Calculated properties

r²SCAN run on CoGe (C2/m) finished: principal component of the electric field gradient at the cobalt site = 1.41 ×10²¹ V/m², asymmetry parameter of the electric field gradient at Co = 0.31, magnitude of e²qQ/h at the Co site = 14.3 MHz, highest Co NQR frequency = 3.04 MHz, principal component of the electric field gradient at the germanium site = -7.33 ×10²¹ V/m², asymmetry parameter of the electric field gradient at Ge = 0.05
r2SCAN+U run on K2UCl5 (Pnma) finished: principal component of the electric field gradient at the potassium site = 0.82 ×10²¹ V/m², asymmetry parameter of the electric field gradient at K = 0.90, magnitude of e²qQ/h at the K site = 1.19 MHz, highest K NQR frequency = 0.673 MHz
r2SCAN+rVV10 run on orthorhombic VTe5 (vanadium telluride) (Cmcm, no. 63) finished: principal component of the electric field gradient at the vanadium site = 3.28 ×10²¹ V/m², asymmetry parameter of the electric field gradient at V = 0.21, magnitude of e²qQ/h at the V site = 4.13 MHz, highest V NQR frequency = 0.881 MHz
r²SCAN run on Sc3RhIn2GaGe2 (Amm2) finished: principal component of the electric field gradient at the rhodium site = -2.95 ×10²¹ V/m², asymmetry parameter of the electric field gradient at Rh = 0.69, principal component of the electric field gradient at the indium site = -13.2 ×10²¹ V/m², asymmetry parameter of the electric field gradient at In = 0.44, magnitude of e²qQ/h at the In site = 247 MHz, highest In NQR frequency = 40.5 MHz
r²SCAN run on cubic rubidium hexafluoroscandate (Fm-3m, no. 225) finished: principal component of the electric field gradient at the scandium site = 0.00 ×10²¹ V/m², principal component of the electric field gradient at the fluorine site = 0.70 ×10²¹ V/m², asymmetry parameter of the electric field gradient at F = 0.00
r2SCAN+rVV10 run on monoclinic Sc2VTe4 (scandium vanadium telluride) (Cm, no. 8) finished: principal component of the electric field gradient at the vanadium site = -0.70 ×10²¹ V/m², asymmetry parameter of the electric field gradient at V = 0.52, magnitude of e²qQ/h at the V site = 0.882 MHz, highest V NQR frequency = 0.184 MHz
r²SCAN run on trigonal Ra3MgNb2O9 (radium magnesium niobium oxide) (P-3m1, no. 164) finished: principal component of the electric field gradient at the magnesium site = -0.105 ×10²¹ V/m², asymmetry parameter of the electric field gradient at Mg = 0.00, magnitude of e²qQ/h at the Mg site = 0.505 MHz, highest Mg NQR frequency = 0.151 MHz, principal component of the electric field gradient at the niobium site = 0.88 ×10²¹ V/m², asymmetry parameter of the electric field gradient at Nb = 0.00
r²SCAN run on orthorhombic Sc-Ga-Al compound ScGaAl (Immm, no. 71) finished: principal component of the electric field gradient at the scandium site = -2.74 ×10²¹ V/m², asymmetry parameter of the electric field gradient at Sc = 0.10, magnitude of e²qQ/h at the Sc site = 14.6 MHz, highest Sc NQR frequency = 3.12 MHz, principal component of the electric field gradient at the gallium site = 4.05 ×10²¹ V/m², asymmetry parameter of the electric field gradient at Ga = 0.71
r²SCAN run on rhombohedral Hf-Ta-Al compound Hf3TaAl8 (R3m, no. 160) finished: principal component of the electric field gradient at the tantalum site = -0.25 ×10²¹ V/m², asymmetry parameter of the electric field gradient at Ta = 0.00, magnitude of e²qQ/h at the Ta site = 19.3 MHz, highest Ta NQR frequency = 4.13 MHz
r2SCAN+rVV10 run on triclinic YPSe4 (P-1, no. 2) finished: principal component of the electric field gradient at the yttrium site = -3.55 ×10²¹ V/m², asymmetry parameter of the electric field gradient at Y = 0.68, principal component of the electric field gradient at the phosphorus site = -1.56 ×10²¹ V/m², asymmetry parameter of the electric field gradient at P = 0.42
r²SCAN run on MoNi4Rh (F-43m) finished: principal component of the electric field gradient at the molybdenum site = 0.00 ×10²¹ V/m², principal component of the electric field gradient at the nickel site = -1.19 ×10²¹ V/m², asymmetry parameter of the electric field gradient at Ni = 0.00, magnitude of e²qQ/h at the Ni site = 4.64 MHz, highest Ni NQR frequency = 2.32 MHz, principal component of the electric field gradient at the rhodium site = 0.00 ×10²¹ V/m²
r2SCAN+rVV10 run on monoclinic K5AgBr6 (potassium silver bromide) (C2/m, no. 12) finished: principal component of the electric field gradient at the silver site = -1.16 ×10²¹ V/m², asymmetry parameter of the electric field gradient at Ag = 0.11
r²SCAN run on orthorhombic Y-Ni-In compound Y5NiIn2 (Pbam, no. 55) finished: principal component of the electric field gradient at the nickel site = 6.39 ×10²¹ V/m², asymmetry parameter of the electric field gradient at Ni = 0.39, magnitude of e²qQ/h at the Ni site = 25.0 MHz, highest Ni NQR frequency = 12.8 MHz, principal component of the electric field gradient at the indium site = 12.3 ×10²¹ V/m², asymmetry parameter of the electric field gradient at In = 0.06
r²SCAN run on orthorhombic Ac-Co-Sn compound AcCoSn2 (Cmcm, no. 63) finished: principal component of the electric field gradient at the actinium site = 7.56 ×10²¹ V/m², asymmetry parameter of the electric field gradient at Ac = 0.94, principal component of the electric field gradient at the cobalt site = 0.51 ×10²¹ V/m², asymmetry parameter of the electric field gradient at Co = 0.40, magnitude of e²qQ/h at the Co site = 5.15 MHz, highest Co NQR frequency = 1.09 MHz
r²SCAN run on rhombohedral Ta-Nb-Co compound Ta6NbCo6 (R-3m, no. 166) finished: principal component of the electric field gradient at the niobium site = -1.36 ×10²¹ V/m², asymmetry parameter of the electric field gradient at Nb = 0.45, magnitude of e²qQ/h at the Nb site = 10.5 MHz, highest Nb NQR frequency = 1.72 MHz, principal component of the electric field gradient at the cobalt site = -1.80 ×10²¹ V/m², asymmetry parameter of the electric field gradient at Co = 0.42
r²SCAN run on orthorhombic Mg-In-Ga compound MgIn4Ga (Pmmm, no. 47) finished: principal component of the electric field gradient at the magnesium site = -0.37 ×10²¹ V/m², asymmetry parameter of the electric field gradient at Mg = 0.90, magnitude of e²qQ/h at the Mg site = 1.76 MHz, highest Mg NQR frequency = 0.473 MHz, principal component of the electric field gradient at the gallium site = -2.17 ×10²¹ V/m², asymmetry parameter of the electric field gradient at Ga = 0.46
r²SCAN run on monoclinic NaCuTiTeSe2 (P2_1/m, no. 11) finished: principal component of the electric field gradient at the sodium site = 0.44 ×10²¹ V/m², asymmetry parameter of the electric field gradient at Na = 0.19, magnitude of e²qQ/h at the Na site = 1.11 MHz, highest Na NQR frequency = 0.560 MHz, principal component of the electric field gradient at the copper site = -0.48 ×10²¹ V/m², asymmetry parameter of the electric field gradient at Cu = 0.32
r2SCAN+rVV10 run on monoclinic K3Tm2BiSe6 (potassium thulium bismuth selenide) (C2/m, no. 12) finished: principal component of the electric field gradient at the bismuth site = -7.04 ×10²¹ V/m², asymmetry parameter of the electric field gradient at Bi = 0.00, magnitude of e²qQ/h at the Bi site = 71.9 MHz, highest Bi NQR frequency = 12.0 MHz
r²SCAN run on Sc2MgPt2 (Immm) finished: principal component of the electric field gradient at the scandium site = -1.90 ×10²¹ V/m², asymmetry parameter of the electric field gradient at Sc = 0.45, magnitude of e²qQ/h at the Sc site = 10.1 MHz, highest Sc NQR frequency = 2.12 MHz, principal component of the electric field gradient at the magnesium site = 3.71 ×10²¹ V/m², asymmetry parameter of the electric field gradient at Mg = 0.50
r²SCAN run on hexagonal Ti2AuN (titanium gold nitride) (P6_3/mmc, no. 194) finished: principal component of the electric field gradient at the titanium site = 1.62 ×10²¹ V/m², asymmetry parameter of the electric field gradient at Ti = 0.00, magnitude of e²qQ/h at the Ti site = 9.69 MHz, highest Ti NQR frequency = 2.08 MHz, principal component of the electric field gradient at the nitrogen site = -0.31 ×10²¹ V/m², asymmetry parameter of the electric field gradient at N = 0.00
r2SCAN+rVV10 run on monoclinic Rb2LaScS4 (rubidium lanthanum scandium sulfide) (P2/m, no. 10) finished: principal component of the electric field gradient at the lanthanum site = 7.95 ×10²¹ V/m², asymmetry parameter of the electric field gradient at La = 0.77, magnitude of e²qQ/h at the La site = 39.6 MHz, highest La NQR frequency = 7.94 MHz, principal component of the electric field gradient at the scandium site = 1.35 ×10²¹ V/m², asymmetry parameter of the electric field gradient at Sc = 0.58
r²SCAN run on orthorhombic LuNiH4 (lutetium nickel hydride) (Cmcm, no. 63) finished: principal component of the electric field gradient at the lutetium site = 9.32 ×10²¹ V/m², asymmetry parameter of the electric field gradient at Lu = 0.34, magnitude of e²qQ/h at the Lu site = 786 MHz, highest Lu NQR frequency = 166 MHz
r²SCAN run on Y2MnIr4Si3 (P-4m2) finished: principal component of the electric field gradient at the yttrium site = 3.21 ×10²¹ V/m², asymmetry parameter of the electric field gradient at Y = 0.15, principal component of the electric field gradient at the manganese site = 1.43 ×10²¹ V/m², asymmetry parameter of the electric field gradient at Mn = 0.00, magnitude of e²qQ/h at the Mn site = 11.4 MHz, highest Mn NQR frequency = 3.43 MHz
r2SCAN+rVV10 run on La4Sb2PSe (P2/m) finished: principal component of the electric field gradient at the phosphorus site = -0.50 ×10²¹ V/m², asymmetry parameter of the electric field gradient at P = 0.60, principal component of the electric field gradient at the selenium site = -1.97 ×10²¹ V/m², asymmetry parameter of the electric field gradient at Se = 0.52